Within DD-r2SCANH, Ge2H6O2S (space group Cmcm, No. 63) (-1.5% uniaxial strain along [010]) is found to have a theoretical smallest direct gap of 5.968 eV.